{"formula": "CsGaSe2", "sg": "C2/c", "case": "Zn on Ga's site", "xc": "r2SCAN, against HSE06's band edges", "acceptor energy level EA measured from the top of the valence band [eV]": 1.08, "ionization energy of the deepest defect level, measured from the nearer band edge [eV]": 1.08}
{"formula": "CsTa₁₆C₈P₄Se₈", "sg": "P3m1", "xc": "DFT-r2SCAN", "bulk modulus K [GPa]": 63}
{"formula": "zinc-blende CdSe", "sg": "F-43m", "case": "(110) surface", "xc": "r2SCAN+rVV10", "VBM depth below vacuum [eV]": 5.97, "experiment": "CdSe (wurtzite, P63mc): ionisation energy = 6.62 eV ((110) face, photothreshold)"}
{"formula": "barium niobium fluoride BaNbF₆", "sg": "R3̄m", "xc": "DFT-HSE06", "calculated band gap Eg [eV]": 2.27}
{"formula": "CaZrO3", "sg": "R-3", "xc": "DFT-HSE06", "calculated Eg^dir [eV]": 6.56}
{"formula": "Li24Hf12AsN23", "sg": "P31m", "xc": "DFT-r2SCAN", "net magnetic moment μ [μB per atom]": 0.00}
{"formula": "HgWO4", "sg": "Pbcn", "xc": "r2SCAN+rVV10", "density [g cm⁻³]": 8.97, "E_compound − E_competing phases [meV atom⁻¹]": -33, "E_coh [eV/atom]": 5.16, "experiment": "HgWO4 (monoclinic, C2/c): density = 9.212 g/cm³"}
{"formula": "ruthenium oxide Ru₂O₅", "sg": "C2/c", "case": "(310) slab", "xc": "DFT-r2SCAN", "work function [eV]": 6.65}
{"formula": "CsLiMg₃(BF₄)₈", "sg": "P1̄", "xc": "DFT-r2SCAN", "density [g cm⁻³]": 2.13, "E_compound − E_competing phases [meV atom⁻¹]": 2, "E_coh [eV/atom]": 5.16}
{"formula": "Al₂Zr₂Ti₂Se₄S₇", "sg": "P3̄m1", "xc": "vdW-DF3-opt2", "E_f [eV/atom]": -1.31}
{"formula": "titanium copper hydride TiCuH", "sg": "P4/nmm", "xc": "r2SCAN+rVV10", "bulk modulus K [GPa]": 153}
{"formula": "calcium lead magnesium telluride CaPbMgTe₃", "sg": "C2/m", "xc": "DFT-r2SCAN", "E_f [eV/atom]": -1.11}
{"formula": "Nb₃W₂Si₃C(201̄) slab", "sg": "C2/m", "xc": "r2SCAN+rVV10", "surface energy γ [J m-2]": 2.80}
{"formula": "intermetallic Co₃Ir₂", "sg": "C2/m", "xc": "DFT-r2SCAN", "shear elastic modulus [GPa]": 103, "E [GPa]": 267}
{"formula": "Li₄Sr₂CaSi₂N₆", "sg": "C2/m", "xc": "DFT-HSE06", "calculated band gap Eg [eV]": 3.44}
{"formula": "TiGe₆NbMoF₂₄", "sg": "P1̄", "xc": "r2SCAN+U+rVV10", "average volume per atom [A^3/atom]": 14.5}
{"formula": "SrAg7FeV7F48", "sg": "Cm", "xc": "r2SCANh", "calculated Eg^dir [eV]": 0.38, "density [g cm⁻³]": 3.76, "E_compound − E_competing phases [meV atom⁻¹]": 25}
{"formula": "Tl2GeO3", "sg": "P63/mmc", "xc": "HSEsol", "calculated band gap Eg [eV]": 2.15}
{"formula": "Re25Co3B12", "sg": "Pm", "xc": "DFT-r2SCAN", "density [g cm⁻³]": 17.73, "E_compound − E_competing phases [meV atom⁻¹]": 8, "E_coh [eV/atom]": 7.17, "total density of states (TDOS) at EF [per eV per atom]": 0.43}
{"formula": "strontium mercury tantalum oxide Sr₇HgTa₃₂O₈₈", "sg": "C2", "xc": "DFT-r2SCAN", "E_f [eV/atom]": -3.16}
{"formula": "intermetallic Ni₂Cu₃Zn₄Sn", "sg": "R3m", "xc": "DFT-HSE06", "net magnetic moment μ [μB per atom]": 0.00}
{"formula": "LiCaLuMg₃N₄", "sg": "Pm", "xc": "DFT-r2SCAN", "E_f [eV/atom]": -1.09}
{"formula": "Li₂Cu₂Mg₂PH₄Cl₉", "sg": "P1", "xc": "DFT-r2SCAN", "net magnetic moment μ [μB per atom]": 0.00}
{"formula": "Se₈S", "sg": "C2", "xc": "r2SCAN+rVV10", "E_f [eV/atom]": 0.01}
{"formula": "LaNb3O9", "sg": "Pna21", "case": "(001) surface", "xc": "DFT-PBEsol", "remark": "may be polar", "surface energy γ [J m-2]": 1.04}
{"formula": "thallium(I) arsenate", "sg": "Pmn2₁", "xc": "DFT-HSE06", "net magnetic moment μ [μB per atom]": 0.00}
{"formula": "K2PtC2", "sg": "P-3m1", "xc": "DFT-r2SCAN", "bulk modulus K [GPa]": 43}
{"formula": "Nb₂CTeSe", "sg": "P3m1", "case": "no spin", "xc": "r2SCAN+rVV10", "E_f [eV/atom]": -0.76}
{"formula": "sodium barium hydride NaBaH₃", "sg": "Pnma", "xc": "DFT-r2SCAN", "density [g cm⁻³]": 3.35, "E_compound − E_competing phases [meV atom⁻¹]": 23, "E_coh [eV/atom]": 2.50}
{"formula": "manganese iron rhodium antimonide Mn₂FeRh₃Sb₂", "sg": "P4̄m2", "case": "(112) slab", "xc": "DFT-r2SCAN", "surface energy γ [J m-2]": 1.26}
{"formula": "copper aluminate(100) slab", "sg": "P4₁22", "xc": "r2SCAN+U", "surface energy γ [J m-2]": 1.94}
{"formula": "titanium oxide Ti₅O₄", "sg": "I4/m", "case": "(130) slab", "xc": "DFT-r2SCAN", "surface energy γ [J m-2]": 1.28}